Compound, Symmetry, System, Functional, Remark, Result
L12 TiIr3, -, +2% biaxial (111) strain at constant perpendicular cell length, HSE06 hybrid DFT, -, "density of states within about 0.2 eV of the Fermi energy 0.514 states/eV per atom; average electron speed at the Fermi level 5.477 10⁵ m/s; strain energy 28.06 meV/atom; average in-plane normal stress (+ tensile, − compressive) 15.05 GPa"
HfCoCuAl, #25, -, HSE06 hybrid DFT, -, density of states within about 0.2 eV of the Fermi energy 0.487 states/eV per atom; average electron speed at the Fermi level 4.808 10⁵ m/s
Zr2WN3, Immm, -, GGA-PBEsol, -, density of states within about 0.2 eV of the Fermi energy 0.395 states/eV per atom; Voigt–Reuss–Hill shear modulus 98.74 GPa; polycrystalline Young's modulus (Hill) 267.1 GPa; Poisson's ratio (Voigt–Reuss–Hill average) 0.352; polycrystalline longitudinal sound velocity 6.523 km/s; transverse elastic wave velocity in the polycrystal 3.113 km/s
Ca2IrZn6, #164, -, r2SCAN+rVV10+SOC, doubtful, density of states within about 0.2 eV of the Fermi energy 0.317 states/eV per atom
ZrW2Mo5, #139, at the lattice parameters of TaW2Mo5, mBEEF, -, density of states within about 0.2 eV of the Fermi energy 0.505 states/eV per atom
AuCd-type MoIr, -, biaxially strained by +1% in the (001) plane, r2SCAN meta-GGA, -, "density of states within about 0.2 eV of the Fermi energy 0.659 states/eV per atom; average electron speed at the Fermi level 5.891 10⁵ m/s; strain energy 6.393 meV/atom; average in-plane normal stress (+ tensile, − compressive) 6.638 GPa"
Co4Ni, Immm, -, GGA-PBEsol, -, density of states within about 0.2 eV of the Fermi energy 1.095 states/eV per atom; spin polarization around the Fermi energy -72.20 %; max. atomic spin moment m_s 1.683 μ_B
ZrCoNiSi2, I-4m2, -2% uniaxial strain along [001], GGA-PBEsol, -, density of states within about 0.2 eV of the Fermi energy 0.668 states/eV per atom; spin polarization around the Fermi energy 3.75 %; max. atomic spin moment m_s 0.442 μ_B; strain energy 3.166 meV/atom; tension-positive uniaxial stress -4.023 GPa
MgHg3O4, I4/mmm, -, PBEsol+D3(BJ), -, density of states within about 0.2 eV of the Fermi energy 0.091 states/eV per atom
W2Nb, #65, -, vdW-DF-cx, -, density of states within about 0.2 eV of the Fermi energy 0.446 states/eV per atom
LaNi2P2, #139, at the lattice parameters of ZrNi2P2, BEEF-vdW, -, density of states within about 0.2 eV of the Fermi energy 0.308 states/eV per atom
Fe7Pt, Im-3m, -, WC, -, density of states within about 0.2 eV of the Fermi energy 0.628 states/eV per atom; spin polarization around the Fermi energy -21.61 %; max. atomic spin moment m_s 2.686 μ_B
CdHg2STe2, #21, -, HISS, -, density of states within about 0.2 eV of the Fermi energy 0.005 states/eV per atom
Cd2HgCu2S5, #160, -, HISS, -, density of states within about 0.2 eV of the Fermi energy 0.394 states/eV per atom
YAu2Zn3, #191, at the lattice parameters of YNi2Zn3, HISS, -, density of states within about 0.2 eV of the Fermi energy 0.304 states/eV per atom
L21 TiCu2Al, -, -, HSE06 hybrid DFT, -, density of states within about 0.2 eV of the Fermi energy 0.319 states/eV per atom; average electron speed at the Fermi level 6.748 10⁵ m/s
CaAgCuSi2, #119, -, r2SCAN+SOC, -, density of states within about 0.2 eV of the Fermi energy 0.271 states/eV per atom
PdGa, #221, -, TM, -, density of states within about 0.2 eV of the Fermi energy 0.345 states/eV per atom; average electron speed at the Fermi level 8.603 10⁵ m/s
ordered Ba0.5Ca0.5, #123, -, r2SCAN+D4, -, density of states within about 0.2 eV of the Fermi energy 1.695 states/eV per atom; average electron speed at the Fermi level 2.418 10⁵ m/s
scandium monosulfide, #187, -, HSE12+SOC, -, density of states within about 0.2 eV of the Fermi energy 1.019 states/eV per atom; average electron speed at the Fermi level 3.071 10⁵ m/s
Ti3WPd2, #65, under an applied pressure of 4.5 GPa, r2SCAN meta-GGA, -, density of states within about 0.2 eV of the Fermi energy 0.887 states/eV per atom
ZnTi2Mo, P4/mmm, -, DFT-LDA, -, density of states within about 0.2 eV of the Fermi energy 0.932 states/eV per atom; average electron speed at the Fermi level 3.332 10⁵ m/s
NbTiC2, #59, -, SG4, -, density of states within about 0.2 eV of the Fermi energy 0.311 states/eV per atom
La2IrGaSb, P4/mmm, on the lattice of La2CoGaSb, HISS, -, density of states within about 0.2 eV of the Fermi energy 0.382 states/eV per atom